Calculated properties

HISS run on TiCuAl2 (space group R-3m), (11-20)-oriented surface, t_film = 7.1 Å finished: work function = 3.92 eV
PET-OMAD-S (machine-learned potential) run on ScTi2PtN (space group I4/mcm) finished: bulk modulus = 176 GPa
r2SCAN run on ordered Ge0.75Si0.25 (space group P21/m) finished: lattice constant a = 6.524 Å, lattice constant b = 3.952 Å, lattice constant c = 6.835 Å
r2SCAN+D3(BJ) run on CdAl4SbAs2PSe (space group Pm) (remark: doubtful: it includes the strain energy of another functional's geometry) finished: formation energy = -0.55 eV/atom
r2SCAN run on ordered Sn0.5Ge2.5C (space group Pmm2) finished: volume = 17.0 Å³/atom
LDA run on ordered InAs0.4Sb0.6 (space group R-3m), (11-20)-oriented surface, t_film = 6.1 Å finished: density of states within about 0.2 eV of the Fermi level = 0.529 states/eV per atom
LDA run on L12 Pt3In, substitutional Sn impurity at the Pt site (SnPt), site fraction 1/24 (remark: doubtful: it includes the strain energy of another functional's geometry) finished: substitution energy = -0.55 eV
BLYP run on Ba4MgAg2 (space group P63/mmc) finished: density of states within about 0.4 eV of the Fermi level = 0.917 states/eV per atom
WC run on RhSbSe4, substitutional P impurity at the Se site (PSe) (next to 1 Rh and 2 Sb) in a sheet, site fraction 1/24 finished: electron affinity = 5.36 eV
HSE06 run on AgAl3 (space group P4/nmm), (100)-oriented surface, t_film = 10.1 Å finished: calculated band gap = 0.00 eV
HSE06 run on Ga3AlSeTe5 (space group Cm), (010)-oriented surface, t_film = 8.3 Å finished: mean distance to the nearest neighbour = 2.502 Å, distance between the film's outermost nuclei = 7.772 Å, shortest distance between two atoms = 2.332 Å
r2SCAN run on Sc7Ge2Te2 (space group Imm2), (010) surface, 6.9 Å film finished: surface energy = 1.51 J/m2
SOGGA11 run on YMnGeO5 (space group P-1), substitutional In impurity at the Ge site (InGe), site fraction 1/4 finished: calculated gap between filled and empty levels = 0.277 eV
r2SCAN run on CoPt, (001) film, ca. 7 Å thick, outermost platinum exchanged for palladium finished: work function = 4.91 eV
r2SCAN run on Ga4NP2As (space group P3m1), (11-20)-oriented surface, t_film = 5.6 Å finished: electron affinity = 4.31 eV
DSH run on zinc-blende gallium mononitride (space group F-43m) finished: calculated widest gap near the Fermi level = 3.493 eV, calculated gap between filled and empty levels = 3.493 eV; vs measured: band gap = 3.3 eV (zincblende, 0 K)
HSE06 run on Na2CdBr4 (space group Cmmm) finished: calculated widest gap near the Fermi level = 4.370 eV, calculated gap between filled and empty levels = 4.370 eV
HSE06 run on Fr2ScInCl6 (space group Fm-3m), (110)-oriented surface, t_film = 7.7 Å finished: calculated band gap = 4.62 eV
r2SCAN run on dilithium oxide (space group Pnma), (010)-oriented surface, t_film = 6.2 Å finished: ionization energy = 3.96 eV
PBEsol run on La3Pt3Ni (space group Imm2), (100)-oriented surface, t_film = 6.0 Å finished: surface energy = 1.32 J/m2
PBEsol run on HoFe3C2 (space group P6/mmm) finished: volume = 9.9 Å³/atom
HSE06 run on Zn2Ga2Al3 (space group C2/m), (100)-oriented surface, t_film = 17.1 Å finished: calculated band gap = 0.00 eV
HSE06 run on Cs2Ca2H2Cl3F (space group Fmmm) finished: formation energy = -1.94 eV/atom
LDA run on titanium monosulphide (space group P63/mmc), substitutional Sn impurity at the Ti site (SnTi), site fraction 1/18 (remark: doubtful: it includes the strain energy of another functional's geometry) finished: substitution energy = 5.52 eV